Ba8Ge7O20(CO4) [P1] | HSE06 | calculated band gap with spin-orbit coupling: 5.00 eV | density: 4.96 g/cm³ | energy above competing phases: 66 meV/atom
SnMo31S64 [P-6m2] | HSE06 | calculated band gap with spin-orbit coupling: 0.47 eV